DFT results

Within GGA-PBEsol, Ba2PtO4 (Cmmm) (remark: doubtful: the gap is so narrow that the bands may be inverted) is found to have a mean electron mass of 2.19 m_e.